Relaxed structures from a DFT study of a Si vacancy near the interface of Si2N2O on Si(001)

They can include metastable forms and reference structures, such as a clean host or a free molecule. Learned potentials proposed many of the starting structures, and made any amorphous part.

A periodic cell (H8N50O25Si160), relaxed in r2SCAN:
243
Lattice="11.5491 0 0 0 11.5491 0 -0.0578 0.2343 28.0609" pbc="T T T"
O 7.343 7.478 0.099
N 11.323 0.224 0.172
N 3.503 3.321 0.37
Si 9.494 3.905 0.734
Si 6.539 11.486 0.682
Si 1.379 0.327 0.9
Si 5.1 3.69 0.946
Si 5.886 7.625 0.876
Si 1.36 7.754 0.914
Si 9.699 0.092 0.993
Si 10.467 7.792 1.024
Si 2.074 4.012 1.148
Si 5.821 1.81 2.144
Si 9.615 5.852 2.124
Si 5.961 9.641 2.114
Si 1.894 9.798 2.051
Si 5.584 5.705 2.214
Si 9.527 2.054 2.274
Si 9.753 9.67 2.275
Si 1.673 2.077 2.428
Si 1.918 5.968 2.381
Si 3.893 9.752 3.398
Si 3.804 1.914 3.518
Si 7.632 5.797 3.507
Si 7.636 1.987 3.641
Si 11.477 5.764 3.634
Si 7.78 9.613 3.6
Si 0.092 9.74 3.638
Si 3.819 5.922 3.717
Si 11.365 2.033 3.767
Si 3.824 3.879 4.911
Si 11.533 7.761 4.95
Si 3.857 7.892 4.944
Si 3.822 11.586 4.916
Si 11.515 0.066 5.041
Si 7.667 3.923 4.987
Si 7.675 7.704 4.961
Si 7.697 11.571 4.96
Si 11.482 3.932 5.088
Si 1.923 0.059 6.337
Si 1.926 3.888 6.33
Si 5.707 3.902 6.33
Si 1.92 7.786 6.314
Si 5.749 7.797 6.344
Si 9.609 7.753 6.341
Si 5.742 11.594 6.301
Si 9.573 3.946 6.414
Si 9.59 11.585 6.379
Si 1.903 1.977 7.706
Si 5.68 1.956 7.707
Si 9.571 1.981 7.72
Si 1.95 5.833 7.665
Si 5.74 5.836 7.684
Si 1.894 9.694 7.713
Si 5.732 9.718 7.723
Si 9.593 9.67 7.744
Si 9.652 5.872 7.772
Si 7.62 2 9.04
Si 7.68 5.828 9.047
Si 11.523 2.011 9.057
Si 3.829 5.784 9.068
Si 0.088 5.898 9.12
Si -0.003 9.706 9.109
Si 3.802 9.684 9.111
Si 7.65 9.718 9.08
Si 3.748 1.899 9.152
Si 7.553 0.117 10.423
Si 11.46 0.109 10.446
Si -0.003 3.93 10.431
Si 7.658 3.899 10.433
Si 3.89 7.716 10.403
Si 7.739 7.757 10.366
Si 3.809 3.861 10.456
Si 0.207 7.84 10.549
Si 3.609 11.525 10.62
Si 9.5 0.145 11.725
Si 5.829 7.678 11.703
Si 9.696 7.778 11.67
Si 1.89 3.888 11.832
Si 5.734 3.852 11.814
Si 9.608 3.921 11.78
Si 5.636 11.627 11.819
Si 2.219 7.902 12.033
Si 1.575 11.518 12.128
Si 5.69 9.608 12.986
Si 9.641 9.72 12.952
Si 5.779 5.785 13.136
Si 9.607 5.895 13.065
Si 9.618 2.013 13.19
Si 1.987 5.848 13.156
Si 1.809 2.017 13.31
Si 5.677 1.981 13.271
Si 3.588 9.382 14.039
Si 0.172 10.125 14.021
Si 7.679 9.553 14.216
Si -0.015 6.077 14.374
Si 7.695 1.956 14.533
Si 3.891 5.697 14.547
Si 7.714 5.788 14.476
Si 3.733 1.915 14.699
Si 11.464 2.139 14.726
Si 0.103 8.194 15.479
Si 7.605 11.386 15.586
Si 3.803 7.728 15.692
Si 7.655 7.764 15.732
Si 3.65 11.259 15.687
Si -0.019 4.28 15.849
Si 7.82 3.905 15.909
Si 11.405 11.562 15.892
Si 3.793 3.919 16.108
Si 9.66 8.316 16.824
Si 5.744 10.674 16.801
Si 1.871 7.882 17.037
Si 5.678 8.169 17.02
Si 9.342 11.176 17.122
Si 5.89 3.664 17.214
Si 1.784 11.097 17.209
Si 9.731 4.469 17.32
Si 1.788 4.654 17.313
O 9.298 1.061 17.967
N 1.67 6.326 17.996
N 1.889 9.448 17.959
N 9.146 9.643 18.009
N 6.087 2.19 18.243
H 10.101 3.436 18.312
Si 9.826 6.646 18.39
O 5.326 7.265 18.395
N 1.957 0.666 18.544
O 1.475 3.518 18.479
N 6.299 4.69 18.611
Si 6.135 0.488 18.671
N 8.295 7.216 18.978
Si 1.725 2.208 19.388
Si 5.498 5.982 19.401
Si 8.321 8.889 19.426
Si 8.845 1.469 19.458
Si 6.634 3.26 19.491
N 11.031 7.068 19.622
N 4.855 11.206 19.573
Si 3.317 0.345 19.676
Si 1.121 6.571 19.662
Si 1.658 9.462 19.666
N 7.497 0.468 19.824
H 7.926 6.691 19.767
N 3.367 2.054 19.939
O 6.824 9.395 19.887
N 8.234 3.019 19.952
N 4.105 5.147 19.988
O 0.084 9.671 20.028
N 2.116 7.92 20.323
O 10.114 1.168 20.422
Si 4.108 3.414 20.646
N 2.515 10.646 20.584
Si 10.848 8.413 20.706
Si 5.517 10.009 20.717
O 5.699 3.116 20.828
N 1.333 5.323 20.765
O 6.294 6.483 20.793
N 0.803 2.486 20.913
N 9.226 8.799 20.91
Si 2.992 5.476 21.233
N 4.737 8.585 21.408
Si 7.493 0.333 21.553
Si 10.842 2.062 21.57
Si 8.429 3.267 21.666
O 10.042 3.493 21.769
Si 1.328 3.904 21.765
Si 3.083 8.132 21.793
N 3.046 3.878 21.858
N 6.025 11.137 21.96
H 7.689 4.438 22.116
Si 5.92 7.444 22.081
O -0.031 8.188 22.173
Si 2.422 10.785 22.262
N 8.708 10.978 22.316
N 8.031 1.767 22.46
N 3.052 6.585 22.508
Si 8.686 9.295 22.458
N 7.175 8.47 22.724
O 3.614 11.733 22.709
O 1.073 11.423 22.831
N 2.599 9.264 22.971
Si 5.137 0.325 23.202
N 10.745 1.419 23.196
Si 9.127 0.716 23.39
N 5.166 2.037 23.375
H 6.042 2.541 23.407
N 0.798 4.26 23.424
N 5.383 6.382 23.448
H 6.795 8.8 23.613
Si 11.096 8.074 23.737
Si 0.805 1.082 23.881
O 7.942 6.056 23.866
N 10.526 6.499 23.939
N 9.732 9.131 23.9
N 2.193 2.122 23.955
Si 3.773 5.974 23.982
Si 3.868 2.603 24.295
N 3.49 4.313 24.43
Si 11.311 5.099 24.418
Si 6.519 5.97 24.609
Si 2.201 9.36 24.63
Si 1.883 3.678 24.662
Si 9.204 5.942 24.827
N 0.883 8.216 24.832
N 5.409 11.357 24.804
H 1.79 10.697 24.936
N 8.519 11.572 24.894
N 9.868 4.352 25.021
H 5.235 10.407 25.105
O 6.537 4.477 25.244
Si 9.203 10.038 25.269
O 0.555 0.712 25.444
N 3.208 6.784 25.405
O 3.455 9.294 25.736
O 6.424 7.124 25.765
N 0.669 5.529 25.868
Si 1.508 6.983 25.868
N 4.122 2.071 25.966
Si 5.416 0.971 26.067
N 6.86 1.955 26.142
O 8.075 9.193 26.1
O 8.905 6.685 26.243
N 9.791 1.74 26.329
N 1.633 3.241 26.335
O 10.405 10.49 26.28
Si 8.255 0.981 26.367
Si 10.973 0.476 26.545
Si 9.758 3.435 26.454
Si 6.871 3.621 26.61
Si 7.69 7.71 26.601
Si 3.546 7.942 26.653
Si 2.94 2.429 27.146
Si 0.796 4.419 27.26
N 8.367 3.881 27.376
N 1.98 7.667 27.391
O 5.448 11.662 27.464
O 5.783 4.222 27.603
N 10.785 3.987 27.704
O 4.703 8.013 27.746
H 9.995 8.164 27.676
O 2.399 1.011 27.793
N 8.14 0.287 28.008

A periodic cell (H8N50O25Si160, charge +1, net moment 1 μB), relaxed in r2SCAN:
243
Lattice="11.5491 0 0 0 11.5491 0 -0.0578 0.2343 28.0609" pbc="T T T"
O 7.353 7.473 0.103
N 11.33 0.235 0.174
N 3.507 3.331 0.368
Si 9.497 3.917 0.725
Si 6.547 11.492 0.679
Si 1.384 0.337 0.901
Si 5.105 3.7 0.936
Si 5.895 7.629 0.873
Si 1.372 7.767 0.914
Si 9.705 0.106 0.991
Si 10.484 7.812 1.006
Si 2.081 4.026 1.143
Si 1.909 9.812 2.047
Si 5.832 1.822 2.131
Si 9.634 5.874 2.098
Si 5.975 9.649 2.106
Si 5.6 5.712 2.207
Si 9.538 2.072 2.265
Si 9.769 9.684 2.263
Si 1.682 2.095 2.427
Si 1.935 5.982 2.378
Si 3.913 9.769 3.387
Si 3.821 1.933 3.506
Si 7.662 5.822 3.475
Si 7.647 2.009 3.623
Si 11.487 5.785 3.618
Si 7.8 9.631 3.583
Si 0.107 9.758 3.628
Si 3.839 5.939 3.707
Si 11.372 2.056 3.763
Si 7.724 0.043 4.933
Si 3.849 0.056 4.899
Si 3.854 3.898 4.898
Si 7.705 3.958 4.948
Si 7.704 7.72 4.935
Si 0.006 7.779 4.935
Si 3.884 7.91 4.929
Si 11.535 0.086 5.03
Si 11.497 3.962 5.08
Si 1.95 0.085 6.314
Si 5.779 0.078 6.272
Si 1.949 3.915 6.303
Si 5.764 3.96 6.287
Si 1.946 7.805 6.292
Si 5.788 7.821 6.317
Si 9.629 7.771 6.322
Si 9.608 0.058 6.362
Si 9.583 3.963 6.407
Si 5.786 2.021 7.635
Si 1.965 5.855 7.643
Si 1.95 2.009 7.673
Si 9.628 1.994 7.716
Si 5.758 5.875 7.674
Si 1.928 9.716 7.681
Si 5.786 9.742 7.682
Si 9.622 9.689 7.721
Si 9.646 5.896 7.758
Si 3.871 2.043 9.017
Si 7.682 2.021 9.04
Si 3.86 9.738 9.047
Si 0.035 2.007 9.05
Si 7.677 5.85 9.062
Si 0.081 5.88 9.072
Si 3.84 5.851 9.053
Si 0.028 9.713 9.072
Si 7.685 9.736 9.069
Si 0.057 0.091 10.435
Si 3.847 0.146 10.392
Si 7.712 0.115 10.432
Si 0.018 3.932 10.413
Si 3.835 3.927 10.434
Si 7.686 3.913 10.438
Si 3.846 7.795 10.381
Si 7.719 7.798 10.391
Si 0.146 7.815 10.466
Si 5.744 7.671 11.728
Si 9.684 7.749 11.678
Si 9.662 0.123 11.759
Si 1.987 0.177 11.841
Si 5.734 0.169 11.787
Si 5.751 3.877 11.805
Si 9.638 3.905 11.779
Si 1.906 3.964 11.815
Si 2.086 7.937 11.933
Si 6.005 9.669 12.824
Si 9.771 9.68 12.966
Si 1.953 5.914 13.142
Si 9.606 5.865 13.076
Si 9.671 2 13.2
Si 5.775 5.783 13.158
Si 5.727 2.021 13.287
Si 1.883 2.077 13.255
Si 2.277 9.959 13.381
Si 7.798 9.53 14.244
Si 0.129 9.864 14.34
Si 11.516 6.004 14.407
Si 7.743 1.936 14.543
Si 3.857 5.756 14.525
Si 7.714 5.759 14.486
Si 3.754 1.929 14.685
Si -0.027 2.06 14.71
Si 3.573 11.204 15.571
Si 7.607 11.362 15.604
Si 3.759 7.745 15.719
Si 7.608 7.725 15.744
Si -0.022 8.005 15.68
Si 7.83 3.877 15.927
Si -0.003 4.2 15.863
Si 11.374 11.513 15.963
Si 3.794 3.949 16.098
Si 5.693 10.657 16.75
Si 9.559 8.213 16.924
Si 5.636 8.165 17.03
Si 1.838 7.843 17.093
Si 5.882 3.658 17.215
Si 1.759 11.058 17.233
Si 9.314 11.111 17.179
Si 9.742 4.408 17.346
Si 1.793 4.633 17.337
O 9.272 1.016 17.98
N 1.679 6.288 18.039
N 1.882 9.423 17.98
N 9.088 9.579 18.058
N 6.063 2.176 18.235
H 10.104 3.339 18.3
O 5.303 7.255 18.402
N 1.97 0.64 18.54
O 1.485 3.486 18.486
Si 9.766 6.567 18.477
N 6.282 4.676 18.613
Si 6.103 0.472 18.663
N 8.249 7.137 19.084
Si 1.725 2.18 19.403
Si 5.477 5.965 19.411
Si 8.822 1.445 19.467
Si 6.619 3.242 19.49
Si 8.285 8.829 19.485
N 4.841 11.169 19.563
Si 3.311 0.316 19.689
Si 1.104 6.541 19.697
N 11.011 7.034 19.653
Si 1.638 9.44 19.691
N 7.465 0.451 19.82
N 8.22 3.002 19.945
H 7.89 6.651 19.902
O 6.798 9.365 19.912
N 3.363 2.023 19.954
N 4.088 5.12 19.993
O 0.059 9.645 20.022
N 2.092 7.899 20.343
O 10.098 1.145 20.422
N 2.496 10.629 20.596
Si 4.1 3.389 20.657
Si 10.833 8.393 20.729
Si 5.494 9.989 20.733
O 5.692 3.095 20.829
N 1.322 5.291 20.787
O 6.252 6.464 20.814
N 0.795 2.457 20.918
N 9.211 8.769 20.947
Si 2.983 5.449 21.249
N 4.712 8.57 21.421
Si 7.471 0.317 21.556
Si 10.828 2.04 21.569
Si 8.419 3.254 21.662
O 10.033 3.475 21.756
Si 1.322 3.872 21.781
Si 3.064 8.112 21.812
N 3.04 3.85 21.87
N 6.001 11.126 21.962
H 7.685 4.431 22.107
Si 5.894 7.434 22.101
O -0.03 8.198 22.19
Si 2.408 10.77 22.277
N 8.685 10.963 22.322
N 8.018 1.754 22.452
N 3.04 6.563 22.52
Si 8.667 9.281 22.486
N 7.148 8.467 22.74
O 3.598 11.723 22.714
O 1.057 11.407 22.839
N 2.587 9.25 22.985
Si 5.121 0.316 23.21
N 10.732 1.405 23.196
Si 9.113 0.705 23.39
N 5.155 2.028 23.373
H 6.034 2.526 23.417
N 0.787 4.239 23.432
N 5.371 6.373 23.462
H 6.757 8.808 23.62
Si 11.092 8.076 23.753
Si 0.794 1.073 23.883
O 7.938 6.058 23.864
N 10.526 6.497 23.937
N 9.721 9.125 23.917
N 2.184 2.111 23.959
Si 3.765 5.961 23.996
Si 3.86 2.594 24.297
N 3.48 4.302 24.436
Si 11.308 5.096 24.419
Si 6.519 5.966 24.613
Si 2.197 9.359 24.646
Si 1.875 3.665 24.67
Si 9.202 5.943 24.823
N 5.402 11.352 24.809
N 0.875 8.22 24.851
H 1.8 10.702 24.944
N 8.512 11.57 24.899
N 9.863 4.352 25.019
H 5.232 10.403 25.116
O 6.541 4.47 25.236
Si 9.195 10.038 25.283
O 0.551 0.705 25.446
N 3.205 6.778 25.413
O 3.457 9.29 25.743
O 6.424 7.117 25.772
N 0.67 5.526 25.866
Si 1.507 6.981 25.876
N 4.122 2.069 25.968
Si 5.414 0.969 26.069
N 6.858 1.956 26.144
O 8.065 9.197 26.112
O 8.909 6.69 26.24
N 9.79 1.742 26.329
N 1.629 3.234 26.343
O 10.397 10.493 26.293
Si 8.255 0.984 26.366
Si 10.971 0.478 26.547
Si 9.757 3.437 26.451
Si 6.871 3.623 26.606
Si 7.691 7.708 26.602
Si 3.551 7.936 26.656
Si 2.943 2.433 27.149
Si 0.796 4.421 27.258
N 8.366 3.884 27.375
N 1.986 7.665 27.397
O 5.451 11.662 27.466
O 5.783 4.236 27.593
N 10.786 3.989 27.701
O 4.709 8.015 27.749
H 10.017 8.181 27.656
O 2.41 1.016 27.802
N 8.145 0.295 28.011

A periodic cell (H8N50O25Si160, charge +2), relaxed in r2SCAN:
243
Lattice="11.5491 0 0 0 11.5491 0 -0.0578 0.2343 28.0609" pbc="T T T"
O 7.355 7.466 0.102
N 11.331 0.231 0.176
N 3.506 3.324 0.374
Si 9.497 3.911 0.722
Si 6.548 11.482 0.675
Si 1.386 0.328 0.897
Si 5.106 3.692 0.933
Si 5.898 7.619 0.871
Si 1.373 7.756 0.915
Si 9.707 0.094 0.988
Si 10.485 7.795 1.005
Si 2.079 4.016 1.147
Si 1.908 9.799 2.045
Si 5.829 1.805 2.122
Si 9.633 5.859 2.099
Si 5.974 9.636 2.103
Si 5.602 5.698 2.206
Si 9.537 2.059 2.258
Si 9.768 9.667 2.258
Si 1.683 2.081 2.425
Si 1.935 5.97 2.38
Si 3.911 9.746 3.383
Si 3.82 1.906 3.497
Si 7.662 5.795 3.474
Si 7.643 1.978 3.608
Si 11.485 5.762 3.615
Si 7.8 9.605 3.577
Si 0.105 9.736 3.623
Si 3.84 5.914 3.707
Si 11.368 2.029 3.753
Si 3.851 3.866 4.89
Si 7.699 3.918 4.938
Si 7.702 7.692 4.929
Si 0.002 7.754 4.929
Si 3.882 7.886 4.925
Si 3.846 11.58 4.893
Si 7.718 11.566 4.924
Si 11.53 0.062 5.024
Si 11.493 3.931 5.072
Si 1.945 0.054 6.305
Si 1.944 3.874 6.292
Si 5.763 3.916 6.275
Si 9.627 7.736 6.315
Si 1.942 7.771 6.283
Si 5.786 7.787 6.31
Si 5.776 11.594 6.264
Si 9.576 3.908 6.392
Si 9.6 11.577 6.352
Si 5.78 1.981 7.632
Si 1.958 5.814 7.625
Si 9.624 1.946 7.724
Si 1.945 1.971 7.671
Si 5.757 5.83 7.654
Si 9.626 5.841 7.729
Si 1.923 9.683 7.668
Si 5.783 9.709 7.671
Si 9.611 9.661 7.707
Si 3.864 1.998 9.015
Si 7.672 1.988 9.043
Si 0.056 5.792 9.028
Si 3.841 5.791 9.024
Si 7.669 5.812 9.047
Si 3.855 9.696 9.031
Si 0.04 1.947 9.062
Si 0.018 9.673 9.051
Si 7.68 9.709 9.062
Si 3.843 7.735 10.334
Si 3.858 0.094 10.388
Si 0.014 3.873 10.417
Si 3.83 3.881 10.429
Si 7.68 3.886 10.434
Si 0.059 7.732 10.376
Si 7.697 7.765 10.367
Si 7.708 11.632 10.435
Si 0.068 11.571 10.458
Si 5.732 7.66 11.704
Si 9.649 7.713 11.666
Si 5.73 0.143 11.798
Si 1.909 3.856 11.822
Si 5.745 3.866 11.8
Si 9.631 3.878 11.778
Si 1.995 7.74 11.77
Si 9.66 11.644 11.763
Si 2.033 11.613 11.875
Si 5.923 9.641 12.856
Si 9.712 9.647 12.956
Si 1.913 5.823 13.116
Si 5.759 5.787 13.138
Si 9.585 5.84 13.073
Si 9.685 1.978 13.2
Si 2.103 9.628 13.202
Si 1.901 1.976 13.291
Si 5.755 2.014 13.279
Si 7.744 9.521 14.243
Si 0.073 9.808 14.34
Si 11.495 5.979 14.403
Si 7.762 1.943 14.547
Si 7.69 5.755 14.481
Si 3.83 5.885 14.486
Si -0.016 2.042 14.722
Si 3.809 2.01 14.703
Si 3.672 7.996 15.57
Si 7.666 11.372 15.601
Si 7.573 7.723 15.739
Si 11.472 7.977 15.691
Si 7.84 3.883 15.929
Si 0.005 4.193 15.874
Si 3.779 11.494 15.983
Si 11.415 11.498 15.954
Si 3.814 4.075 16.104
Si 9.514 8.205 16.934
Si 5.823 10.694 16.858
Si 5.593 8.217 16.989
Si 1.805 7.899 17.082
Si 5.899 3.693 17.225
Si 9.351 11.111 17.193
Si 1.802 4.677 17.34
Si 1.765 11.099 17.282
Si 9.748 4.411 17.358
O 9.285 1.013 17.995
N 1.7 6.341 18.023
N 1.877 9.459 17.989
N 9.082 9.582 18.06
N 6.069 2.218 18.255
H 10.11 3.333 18.302
O 5.239 7.263 18.32
O 1.512 3.526 18.486
Si 9.758 6.575 18.493
N 1.944 0.677 18.585
N 6.299 4.722 18.609
Si 6.135 0.529 18.725
N 8.242 7.147 19.102
Si 1.729 2.229 19.427
Si 5.461 6.006 19.383
Si 8.845 1.475 19.481
Si 6.638 3.296 19.503
Si 8.282 8.842 19.497
N 11.017 7.063 19.642
N 4.851 11.213 19.579
Si 3.315 0.355 19.719
Si 1.113 6.578 19.694
Si 1.64 9.47 19.706
N 7.487 0.492 19.853
H 7.885 6.666 19.924
O 6.796 9.392 19.91
N 3.375 2.062 19.957
N 8.236 3.034 19.953
N 4.083 5.15 19.971
O 0.06 9.672 20.028
N 2.098 7.93 20.345
O 10.121 1.18 20.431
N 2.503 10.655 20.607
Si 4.112 3.429 20.659
Si 10.835 8.416 20.733
Si 5.503 10.02 20.749
O 5.706 3.15 20.836
N 1.329 5.325 20.777
O 6.227 6.518 20.781
N 0.804 2.499 20.928
N 9.214 8.791 20.95
Si 2.99 5.486 21.238
N 4.712 8.607 21.427
Si 7.489 0.346 21.584
Si 10.841 2.075 21.588
Si 8.431 3.281 21.678
O 10.043 3.508 21.77
Si 1.332 3.913 21.79
Si 3.068 8.142 21.821
N 3.051 3.891 21.867
N 6.017 11.152 21.973
H 7.69 4.458 22.112
Si 5.891 7.462 22.098
O -0.028 8.211 22.191
Si 2.414 10.793 22.291
N 8.706 10.987 22.331
N 8.036 1.781 22.471
N 3.049 6.59 22.515
Si 8.672 9.303 22.494
O 3.61 0.199 22.705
N 7.152 8.487 22.737
O 1.064 11.434 22.846
N 2.589 9.274 22.996
Si 5.129 0.339 23.216
N 10.745 1.435 23.209
Si 9.131 0.726 23.407
N 5.163 2.051 23.376
H 6.044 2.545 23.439
N 0.799 4.266 23.433
N 5.378 6.388 23.451
H 6.771 8.805 23.63
Si 11.093 8.085 23.756
Si 0.806 1.098 23.895
O 7.942 6.068 23.857
N 10.529 6.508 23.938
N 9.723 9.134 23.92
N 2.193 2.136 23.958
Si 3.772 5.979 23.992
Si 3.868 2.613 24.304
N 3.49 4.322 24.439
Si 11.31 5.107 24.421
Si 6.522 5.977 24.608
Si 1.884 3.69 24.677
Si 2.194 9.374 24.659
Si 9.202 5.95 24.82
N 5.402 11.364 24.81
N 0.876 8.229 24.854
N 8.518 11.579 24.904
N 9.866 4.359 25.016
H 1.791 10.715 24.955
H 5.233 10.412 25.111
O 6.545 4.481 25.234
Si 9.2 10.046 25.288
N 3.209 6.797 25.406
O 0.561 0.725 25.455
O 6.426 7.131 25.763
O 3.452 9.305 25.758
N 0.679 5.529 25.865
Si 1.511 6.988 25.874
N 4.125 2.077 25.97
Si 5.416 0.975 26.073
N 6.86 1.961 26.148
O 8.072 9.203 26.12
O 8.908 6.692 26.237
N 9.792 1.748 26.333
N 1.635 3.241 26.345
O 10.408 10.5 26.29
Si 8.256 0.99 26.371
Si 9.759 3.443 26.448
Si 10.976 0.486 26.549
Si 6.872 3.63 26.604
Si 7.692 7.713 26.601
Si 3.553 7.944 26.658
Si 2.943 2.431 27.149
Si 0.799 4.424 27.261
N 8.368 3.889 27.373
N 1.989 7.662 27.399
O 5.452 11.658 27.464
O 5.781 4.236 27.592
N 10.787 3.994 27.699
H 10.022 8.16 27.654
O 2.41 1.012 27.797
O 4.711 8.009 27.75
N 8.146 0.289 28.01

A periodic cell (H8N50O25Si160, charge +2), relaxed in r2SCAN:
243
Lattice="11.5491 0 0 0 11.5491 0 -0.0578 0.2343 28.0609" pbc="T T T"
O 7.348 7.472 0.105
N 11.311 0.224 0.175
N 3.491 3.317 0.371
Si 9.481 3.903 0.72
Si 6.532 11.473 0.668
Si 1.367 0.324 0.895
Si 5.09 3.686 0.93
Si 5.889 7.616 0.872
Si 1.353 7.751 0.912
Si 9.687 0.086 0.985
Si 10.459 7.788 1.014
Si 2.065 4.01 1.143
Si 1.881 9.794 2.044
Si 5.802 1.797 2.119
Si 9.602 5.847 2.109
Si 5.95 9.633 2.102
Si 5.576 5.694 2.203
Si 9.509 2.053 2.261
Si 9.739 9.662 2.263
Si 1.658 2.075 2.419
Si 1.908 5.964 2.376
Si 3.882 9.743 3.38
Si 3.791 1.899 3.495
Si 7.619 5.782 3.488
Si 7.608 1.97 3.612
Si 11.461 5.753 3.616
Si 7.765 9.602 3.583
Si 0.078 9.732 3.624
Si 3.812 5.909 3.704
Si 11.345 2.023 3.751
Si 3.812 3.862 4.888
Si 7.655 7.689 4.936
Si 11.511 7.748 4.927
Si 3.844 7.882 4.921
Si 3.808 11.576 4.894
Si 7.676 11.563 4.932
Si 11.494 0.057 5.024
Si 7.639 3.901 4.957
Si 11.461 3.923 5.07
Si 1.912 3.86 6.299
Si 5.685 3.883 6.314
Si 9.583 7.734 6.312
Si 1.902 7.77 6.279
Si 5.732 7.789 6.322
Si 1.908 11.601 6.307
Si 5.727 11.589 6.276
Si 9.561 11.574 6.348
Si 9.538 3.896 6.377
Si 1.922 5.814 7.621
Si 5.685 1.942 7.69
Si 1.9 1.959 7.69
Si 9.566 1.95 7.709
Si 5.717 5.829 7.66
Si 9.566 5.826 7.706
Si 1.871 9.68 7.668
Si 5.726 9.713 7.69
Si 9.548 9.66 7.701
Si 11.527 1.945 9.048
Si 7.623 1.991 9.027
Si 0.003 5.752 8.991
Si 3.788 5.754 9.037
Si 7.633 5.819 9.046
Si 11.507 9.689 9.033
Si 3.754 1.896 9.125
Si 3.783 9.701 9.053
Si 7.626 9.716 9.068
Si 3.868 7.748 10.344
Si 11.518 7.723 10.32
Si 7.59 0.114 10.414
Si 3.8 3.85 10.448
Si 7.646 3.887 10.422
Si 11.522 3.864 10.417
Si 7.643 7.761 10.364
Si 11.493 11.589 10.451
Si 3.663 11.523 10.584
Si 1.925 7.455 11.541
Si 9.538 0.119 11.73
Si 5.745 7.702 11.745
Si 9.601 7.73 11.655
Si 5.673 0.133 11.804
Si 1.875 3.808 11.811
Si 5.728 3.867 11.804
Si 9.591 3.885 11.775
Si 1.675 11.446 12.103
Si 9.72 9.68 12.928
Si 5.781 9.685 12.98
Si 5.773 5.795 13.134
Si 9.583 5.858 13.056
Si 9.637 1.986 13.195
Si 1.926 5.786 13.152
Si 1.837 1.955 13.327
Si 5.703 2.016 13.28
Si 0.257 10.032 14.031
Si 7.778 9.553 14.235
Si 11.496 6.046 14.383
Si 7.716 1.965 14.546
Si 3.876 5.782 14.508
Si 7.705 5.782 14.483
Si 4.072 9.731 14.553
Si 3.773 2.036 14.72
Si 11.485 2.109 14.725
Si 0.105 8.147 15.507
Si 7.654 11.391 15.597
Si 3.802 7.761 15.741
Si 7.668 7.759 15.739
Si 7.832 3.909 15.923
Si -0.005 4.255 15.862
Si 3.736 11.531 15.945
Si 11.454 11.531 15.874
Si 3.805 4.026 16.116
Si 9.668 8.303 16.847
Si 5.822 10.668 16.853
Si 1.865 7.901 17.079
Si 5.704 8.159 17.062
Si 9.384 11.167 17.144
Si 5.904 3.692 17.23
Si 9.744 4.463 17.333
Si 1.793 4.675 17.337
Si 1.78 11.129 17.282
O 9.341 1.048 17.981
N 1.675 6.345 18.012
N 1.891 9.469 17.976
N 9.165 9.635 18.011
N 6.095 2.208 18.241
H 10.111 3.418 18.31
Si 9.836 6.637 18.421
O 5.346 7.268 18.421
O 1.492 3.527 18.484
N 1.913 0.679 18.611
N 6.322 4.705 18.623
Si 6.152 0.522 18.712
N 8.301 7.218 18.982
Si 1.724 2.231 19.427
Si 5.515 5.982 19.434
Si 8.33 8.889 19.447
Si 8.874 1.476 19.471
Si 6.657 3.271 19.501
N 11.037 7.073 19.637
N 4.863 11.221 19.567
Si 3.32 0.36 19.709
Si 1.13 6.582 19.691
Si 1.663 9.472 19.695
N 7.515 0.486 19.832
H 7.922 6.697 19.77
N 3.379 2.069 19.942
O 6.831 9.409 19.875
N 8.257 3.027 19.953
N 4.12 5.15 19.998
O 0.086 9.676 20.03
N 2.123 7.929 20.334
O 10.139 1.176 20.433
N 2.535 10.644 20.602
Si 4.125 3.42 20.664
Si 10.854 8.423 20.725
Si 5.527 10.014 20.726
O 5.718 3.118 20.829
N 1.349 5.326 20.773
O 6.316 6.491 20.81
N 0.812 2.504 20.934
N 9.229 8.8 20.921
Si 3.007 5.482 21.247
N 4.747 8.588 21.407
Si 7.505 0.344 21.567
Si 10.852 2.073 21.592
Si 8.441 3.277 21.678
O 10.052 3.504 21.778
Si 1.341 3.916 21.79
Si 3.096 8.141 21.81
N 3.06 3.886 21.87
N 6.031 11.151 21.956
H 7.695 4.449 22.111
Si 5.928 7.451 22.101
O -0.02 8.202 22.184
Si 2.432 10.792 22.282
N 8.721 10.985 22.317
N 8.044 1.775 22.466
N 3.058 6.593 22.516
Si 8.691 9.303 22.474
O 3.622 0.209 22.691
N 7.174 8.49 22.732
O 1.079 11.428 22.839
N 2.619 9.273 22.988
Si 5.141 0.338 23.203
N 10.753 1.426 23.21
Si 9.138 0.72 23.401
N 5.173 2.05 23.378
H 6.051 2.548 23.444
N 0.806 4.272 23.433
N 5.385 6.388 23.453
H 6.788 8.834 23.613
Si 11.101 8.081 23.75
Si 0.812 1.086 23.894
O 7.942 6.063 23.863
N 10.529 6.506 23.94
N 9.735 9.135 23.907
N 2.195 2.131 23.957
Si 3.777 5.979 23.994
Si 3.871 2.608 24.301
N 3.493 4.319 24.44
Si 11.311 5.106 24.424
Si 6.523 5.969 24.613
Si 2.207 9.367 24.648
Si 1.887 3.684 24.673
Si 9.204 5.947 24.824
N 0.886 8.225 24.841
N 5.403 11.356 24.797
H 1.802 10.709 24.943
N 8.516 11.57 24.894
N 9.867 4.355 25.016
H 5.226 10.405 25.095
O 6.539 4.47 25.231
Si 9.2 10.037 25.277
N 3.208 6.79 25.411
O 0.559 0.713 25.454
O 6.423 7.115 25.774
O 3.457 9.3 25.754
N 0.668 5.533 25.873
Si 1.509 6.986 25.874
N 4.117 2.068 25.969
Si 5.408 0.964 26.065
N 6.851 1.95 26.142
O 8.071 9.191 26.105
O 8.908 6.685 26.243
N 9.784 1.739 26.326
N 1.625 3.239 26.339
O 10.402 10.491 26.286
Si 8.248 0.98 26.363
Si 9.752 3.436 26.445
Si 10.968 0.477 26.544
Si 6.863 3.618 26.601
Si 7.691 7.706 26.604
Si 3.547 7.942 26.66
Si 2.931 2.423 27.145
Si 0.787 4.419 27.259
N 8.358 3.88 27.368
N 1.98 7.666 27.398
O 5.439 11.645 27.455
O 5.772 4.223 27.591
N 10.776 3.985 27.701
H 9.994 8.159 27.664
O 2.392 1.006 27.794
O 4.704 8.007 27.752
N 8.132 0.281 28.004
